Computed values

HSE run on Ba3 O9 Sn1 Ti2 (P-3m1), neutral interstitial O (O_i), 30-atom cell, from the pure elements (remark: doubtful: it includes the strain energy of another functional's geometry) finished: E_f = 1.89 eV
WC run on Cu2Al (I41/amd), (001) surface, 22.2 Å film finished: density of electronic states g(E) within roughly 0.2 eV on either side of the Fermi level = 0.291 states/eV per atom